Within LDA, a neutral O interstitial in SrInB2O6 [R-3] (40-atom cell) (remark: doubtful: the average over energy may be far from the value at the Fermi level itself, and can even change the other way) is found to have a density of states within about 0.4 eV of the Fermi level of 0.470 states/eV per atom.
Within PBEsol, SmTlTe2 [R-3m] is found to have a formation energy of -0.94 eV per atom.